When a two-dimensional crystal of 3R-TaS2 (4 monolayers) is calculated with WC, the DOS near E_F (about ±0.2 eV) is 0.732 states/eV per atom. We ran PBEsol+D3(BJ) on SnSeTe [P3m1, #156] and found that its DOS near E_F (about ±0.2 eV) is 0.511 states/eV per atom and its average Fermi velocity is 7.314 10⁵ m/s. We ran r²SCAN on an α-Zr(10-11) slab (19.7 Å thick film) and found that its DOS near E_F (about ±0.2 eV) is 1.128 states/eV per atom. When a MnVO4(100) slab [Cmmm, #65] (12.6 Å thick film) is calculated with rev-vdW-DF2, the DOS near E_F (about ±0.2 eV) is 0.501 states/eV per atom, the spin polarization P close to the Fermi level is -41.38 % and the largest on-site spin moment is 2.587 Bohr magnetons. When the (0001) surface of Au3Mg2 [P-3m1] (5.6 Å film) is calculated with LDA (remark: doubtful), the DOS near E_F (about ±0.2 eV) is 0.339 states/eV per atom. We ran r²SCAN on a SbTiO3(11-20) slab [R3m, #160] (8.5 Å thick film) (remark: doubtful) and found that its DOS near E_F (about ±0.2 eV) is 0.276 states/eV per atom and its spin polarization P close to the Fermi level is 82.83 %. When a (001) thin film of TiGe2 (roughly 11 angstroms thick) is calculated with PBE, the DOS near E_F (about ±0.2 eV) is 0.721 states/eV per atom. We ran LDA on a half-Heusler MgCuSn(110) slab (8.7 Å thick film) (remark: doubtful) and found that its DOS near E_F (about ±0.2 eV) is 0.538 states/eV per atom. When a rhombohedral MoB2(11-20) slab (4.5 Å thick film) is calculated with PBE, the DOS near E_F (about ±0.2 eV) is 0.345 states/eV per atom. When a NaScHgCd(110) slab [P4mm, #99] (9.8 Å thick film) is calculated with PBEsol (remark: doubtful), the DOS near E_F (about ±0.2 eV) is 0.919 states/eV per atom. We ran r²SCAN on the (11-20) surface of LiFeO2 [R-3m] (8.4 Å film) and found that its DOS near E_F (about ±0.2 eV) is 0.419 states/eV per atom, its spin polarization P close to the Fermi level is 25.75 % and its largest on-site spin moment is 3.602 Bohr magnetons. We ran PBEsol on the (001) surface of K [Im-3m] (10.4 Å film) (remark: doubtful) and found that its DOS near E_F (about ±0.2 eV) is 1.043 states/eV per atom. When a (0001) thin film of Ti (roughly 14 Å in thickness, outermost Ti sites occupied by Ag) is calculated with r²SCAN, the DOS near E_F (about ±0.2 eV) is 0.893 states/eV per atom. When hcp Ag [P6_3/mmc, #194] is calculated with PBE, the DOS near E_F (about ±0.2 eV) is 0.287 states/eV per atom. When a W2MoGe2Si4(100) slab [Fmm2, #42] (4.6 Å thick film) is calculated with rev-vdW-DF2, the DOS near E_F (about ±0.2 eV) is 0.615 states/eV per atom. We ran r²SCAN on a GdPt3(111) slab [Pm-3m, #221] (11.8 Å thick film) and found that its DOS near E_F (about ±0.2 eV) is 0.807 states/eV per atom, its spin polarization P close to the Fermi level is 7.24 % and its largest on-site spin moment is 7.034 Bohr magnetons. We ran PBE on a NiSi2(0001) slab [P-3m1, #164] (10.6 Å thick film) and found that its DOS near E_F (about ±0.2 eV) is 0.470 states/eV per atom. When fcc Cu is calculated with PBEsol, the DOS near E_F (about ±0.2 eV) is 0.298 states/eV per atom and the average Fermi velocity is 10.92 10⁵ m/s. We ran PBEsol on a rutile VO2(100) slab [P4_2/mnm, #136] (4.6 Å thick film) (remark: doubtful) and found that its DOS near E_F (about ±0.2 eV) is 0.979 states/eV per atom. We ran LDA on the (11-20) surface of TiSnSe [P3m1] (6.7 Å film) and found that its DOS near E_F (about ±0.2 eV) is 0.831 states/eV per atom. When a rock salt NbC(110) slab (11.0 Å thick film) is calculated with PBEsol, the DOS near E_F (about ±0.2 eV) is 0.385 states/eV per atom. We ran optB86b-vdW on a beta-Sn(100) slab [I4_1/amd, #141] (14.6 Å thick film) and found that its DOS near E_F (about ±0.2 eV) is 0.576 states/eV per atom. When the (010) surface of Ni2GeSi [P21/m] (5.1 Å film) is calculated with r²SCAN, the DOS near E_F (about ±0.2 eV) is 0.475 states/eV per atom. When TiNbGe2Si2 [C2, #5] is calculated with PBE, the DOS near E_F (about ±0.2 eV) is 0.280 states/eV per atom. When a rock salt TiN(110) slab [Fm-3m, #225] (6.0 Å thick film) is calculated with WC, the DOS near E_F (about ±0.2 eV) is 0.542 states/eV per atom. We ran WC on Co2NiSi6 [Immm, #71] and found that its DOS near E_F (about ±0.2 eV) is 0.214 states/eV per atom. When a PtBiTe(001) slab [P2_13, #198] (13.5 Å thick film) is calculated with PBE, the DOS near E_F (about ±0.2 eV) is 0.430 states/eV per atom. We ran PBE on a TaMoC2(11-20) slab [P-6m2, #187] (8.9 Å thick film) and found that its DOS near E_F (about ±0.2 eV) is 0.549 states/eV per atom. When BaCaGa4P4 [P-3m1, #164] is calculated with PBE, the DOS near E_F (about ±0.2 eV) is 0.042 states/eV per atom. We ran PBEsol+D3(BJ) on a (010) thin film of Zn2Al3 (around 14 Å thick, {110} surface in the parent cubic setting) (remark: doubtful) and found that its DOS near E_F (about ±0.2 eV) is 0.348 states/eV per atom. When a two-dimensional crystal of CuSnO2 [P4mm, #99] (2 monolayers) is calculated with r²SCAN, the DOS near E_F (about ±0.2 eV) is 0.228 states/eV per atom. When a WNbSi4(001) slab [I4_1/amd, #141] (12.0 Å thick film) is calculated with r²SCAN, the DOS near E_F (about ±0.2 eV) is 0.355 states/eV per atom.